Calculated properties

At the DFT-r2SCAN level, Sr₅Ag₄Zn intermetallic (space group P4/mmm, tetragonal) shows a states at the Fermi level per eV per atom of its element (Sr 4d) of 1.06, a states at the Fermi level per eV per atom of its element (Ag 4d) of 0.034 and a states at the Fermi level per eV per atom of its element (Zn 3d) of 0.007.
At the DFT-r2SCAN level, CuMg₂GaS₄ (copper magnesium gallium sulfide) (space group I4̄2m, tetragonal) shows a gap slope with pressure of 74.8 meV/GPa, a theoretical gap slope with log volume of -5.24 eV, a theoretical least direct gap slope with log volume of -5.24 eV and a hydrostatic bulk modulus of 70.1 GPa.
According to DFT-r2SCAN, Li₃Cr₂PaSe₆ (lithium chromium protactinium selenide) (space group C2/m, monoclinic) has a volume of 20.6 Å³/atom.
At the DFT-r2SCAN level, MgCoSi₃ (magnesium cobalt silicide) (space group Cmmm, orthorhombic) shows a field gradient Vzz (Mg) of 1.01 ×10²¹ V/m², a field gradient's asymmetry (Mg) of 0.07, a quadrupole coupling size (Mg) of 4.84 MHz, a highest NQR line (Mg) of 1.45 MHz, a field gradient Vzz (Co) of -2.88 ×10²¹ V/m² and a field gradient's asymmetry (Co) of 0.27.
At the DFT-r2SCAN level, Na2HgPuO6 (space group Pnnm) shows a site moments (Hg) of 0.05 μB and a site moments (Pu) of 1.01 μB.
According to DFT-r2SCAN, Hf2ZnSb (space group P21/m) has a permittivity at 633 nm (ε1) of 5.8 and a permittivity at 633 nm (ε2) of 16.
According to DFT-r2SCAN, NbV₂Au₂ intermetallic (space group I4/mmm, tetragonal) has an absorption of a small sphere in water (400 to 700 nm) of 11 μm²/μm³ and an absorption of a small sphere in water (700 to 1350 nm) of 3.9 μm²/μm³.
According to DFT-r2SCAN, Sc₂HfCu₄Si₄ (scandium hafnium copper silicide) (space group Immm, orthorhombic) has a mean Bader charge (Sc) of 1.56 e, a mean Bader charge (Hf) of 1.58 e, a mean Bader charge (Cu) of -0.39 e and a mean Bader charge (Si) of -0.78 e.
At the DFT-r2SCAN level, Tc₂N (technetium nitride) (space group P6₃/mmc, hexagonal) shows a states at the Fermi level per eV per atom of its element (Tc 4d) of 0.59 and a states at the Fermi level per eV per atom of its element (N 2p) of 0.17.
At the r2SCAN+U level, CrAgOF₄ (space group P1̄, triclinic) shows an electrons per atom (filled shells, F 2p) of 5.6 and a band centre from the Fermi level (filled shells, F 2p) of -4.24 eV.
At the r2SCAN+U level, Rb3Cu2PdCl9 (space group P-3m1) shows a magnetisation of 0.001 T and a spin polarisation at Fermi level of -81 %.
According to r2SCAN+rVV10, Cs3Gd2Cl9 (space group R-3c) has a net magnetic moment of 0.00 μB/atom.
According to DFT-r2SCAN, TaNi₂Ru intermetallic (space group P4/mmm, tetragonal) has an interband ε2 (0.5 eV) of 31, an interband ε2 (0.75 eV) of 34, an interband ε2 (1 eV) of 36, an interband ε2 (1.25 eV) of 35, an interband ε2 (1.5 eV) of 41 and an interband ε2 (2 eV) of 43.
According to DFT-r2SCAN, YNiSi (yttrium nickel silicide) (space group P6̄m2, hexagonal) has an absorption of a small sphere in water (400 to 700 nm) of 36 μm²/μm³ and an absorption of a small sphere in water (700 to 1350 nm) of 3.7 μm²/μm³.
According to DFT-r2SCAN, La3PtIn11 (space group P4/mmm) has a plasma frequency of 4.32 eV, a rms Fermi velocity of 6.57 ×10⁵ m/s, a resistivity times mean free path of 18.8 ×10⁻¹⁶ Ω m², a lowest plasma frequency of 2.87 eV, a highest plasma frequency of 4.89 eV and a resistivity times mean free path along best axis of 15.1 ×10⁻¹⁶ Ω m².
At the DFT-r2SCAN level, CuAmW₂O₈ (copper americium tungsten oxide) (space group P1̄, triclinic) shows a mean Bader basin volume (Cu) of 13.8 Å³, a mean Bader basin volume (Am) of 17.2 Å³, a mean Bader basin volume (W) of 9.3 Å³ and a mean Bader basin volume (O) of 13.5 Å³.
At the DFT-r2SCAN level, CrRh₂O₆ (chromium rhodium oxide) (space group P4₂/mnm, tetragonal) shows a resistivity times mean free path along worst axis of 33.9 ×10⁻¹⁶ Ω m² and a spin polarisation of current of 84 %.
At the r2SCAN+rVV10 level, Ba₆Sb₂N (space group Cmce, orthorhombic) shows an electrons per atom (filled shells, N 2p) of 4.7 and a band centre from the Fermi level (filled shells, N 2p) of -2.09 eV.
According to r2SCAN+rVV10, H₂Cl₂Br₂ (space group P1̄, triclinic) has a hole mass (at 3° from b) of 2.5 m_e, a hole mass (at 4° from a) of 7.0 m_e and a hole mass (at 2° from the normal to the ab plane) of 39 m_e.
At the DFT-HSE06 level, calcium pyrophosphate (space group P2₁/c, monoclinic) shows a theoretical least direct gap of 7.45 eV and a theoretical band gap with spin-orbit coupling of 7.45 eV. Measurements on Ca2P2O7 (phase not stated) find an optical gap of 8.3 eV.
According to DFT-r2SCAN, Sr₂Pd₄Sn₃ intermetallic (space group Cmce, orthorhombic) has a colour CIELAB (L*) of 79, a colour CIELAB (a*) of 3, a colour CIELAB (b*) of 13 and a colour CIELAB (C*) of 13.
At the DFT-HSE06 level, MgV₂P₂O₈ (space group C2/c, monoclinic) shows a theoretical band gap of 3.18 eV.
According to DFT-r2SCAN, Ce₂PuS₆ (cerium plutonium sulfide) (space group Immm, orthorhombic) has a hole mass (along b) of 0.37 m_e, a hole mass (along c) of 2.3 m_e and a hole mass (along a) of 3.5 m_e.
At the r2SCAN+U level, Cr9(PO4)8 (space group P-1) shows a formation energy of -2.32 eV/atom.